DFT results

compound & functional & remark & surface reaction energy ΔE, each adsorbate in its own cell [eV] \\
\hline
*RuCl(CO) → *Ru(CO) + *Cl over Ru(0001) & r2SCAN+rVV10//rev-vdW-DF2 & this method puts whole depositions too far uphill & 0.11 \\
reaction MoCp(CO)(NO)* → MoCp(CO)* + NO* on Mo(321) & r2SCAN+rVV10//rev-vdW-DF2 & this method puts whole depositions too far uphill & -0.33 \\